Simulation summary

ωB97X-D3(BJ) run on initial complex formed between Zr(OH)2F2 and H2O in the gas phase before protolytic cleavage to Zr(OH)3F and HF, singlet finished: H–F distance (bond formed in the reaction) = 2.49 angstrom, Mayer bond order (MBO) of the H–F bond created during the reaction = 0.00
ωB97X-D3(BJ) run on protolytic elimination of HF from Mo(CH3O)2F4 + CH3OH to form Mo(CH3O)3F3 in the gas phase finished: length of the new hydrogen–fluorine bond in the second reaction product = 0.93 angstrom, Mayer's bond order for the new hydrogen-fluorine bond in the second-listed product = 0.97
ωB97X-D3(BJ) run on initial complex formed between WO(NH2)F3 and NH3 in the gas phase before protolytic cleavage to WO(NH2)2F2 and HF, singlet finished: H–F distance (bond formed in the reaction) = 2.46 angstrom, Mayer bond order (MBO) of the H–F bond created during the reaction = 0.00